Computed values

Compound & Symmetry & Case & Theory & Remark & Result \\
\hline
intermetallic Mg$_{8}$Ag$_{6}$AlGa & I4/mmm & - & r2SCAN & - & calculated band gap 0.00 eV \\
SrBi2O4 & C2/m & H substituting for O (site 3 of 4), 1 in 16 & LDA & doubtful: it includes the strain energy of another functional's geometry & substitution energy 4.20 eV \\